Computed values

revPBE predicts that the (010) surface of ordered GaP0.4As0.6 in Cm (5.9 Å film) has an EA of 4.7 eV.